ScCd3AlO6 (space group R3m), at 4 GPa / hybrid DFT (HSE06) / atomic volume 13 Å^3/atom
CdAl2SeTe3 (space group P1), +3% uniaxial strain parallel to [010] / DFT (PBEsol) / static relative permittivity 11
CsBi2F7 (space group Cmmm), at 7.5 GPa / DFT (PBEsol) / atomic volume 17 Å^3/atom
SrRhGe3 (space group I4mm), at 5 GPa / DFT-LDA / computed bandgap energy 0.0 eV
Zr2Ti3Al (space group R-3m) / SevenNet-0 (machine-learned potential) / frequency of the lowest Γ-point optical mode (negative values denote imaginary frequencies) 57.36 1/cm
Li2SrTiO4 (space group I-42m) / LDA+U (remark: without LO-TO splitting) / highest phonon wavenumber at q = 0 (without LO–TO splitting) 700 1/cm
ZrAuZn4 (space group P6/mmm) / DFT (r2SCAN) / atomic volume 16 Å^3/atom
Au2AgGa (space group I4/mmm) / DFT (PBEsol) (remark: without LO-TO splitting) / highest phonon wavenumber at q = 0 (without LO–TO splitting) 160 1/cm
thionyl difluoride (space group Pca21) / HSE06+D3(BJ) (remark: without LO-TO splitting) / highest phonon wavenumber at q = 0 (without LO–TO splitting) 1324 1/cm
CdInGaSiO6 (space group R3) / WC (remark: doubtful) / hole effective mass m_h* harmonically averaged over directions 2.035 m_0
Hg2C2P3N (space group P21) / r²SCAN+rVV10 / volumetric mass density 5.069 g/cm3 / average distance from each atom to its closest neighbor 1.732 Å / unit-cell edge length a 6.003 Å / b-axis lattice constant 7.253 Å / cell parameter along the c axis 8.211 Å / β angle of the conventional unit cell 102.8 deg
Ba2SrCl6 (space group P-62m) / PBE0-1/3+SOC / atomic volume 28 Å^3/atom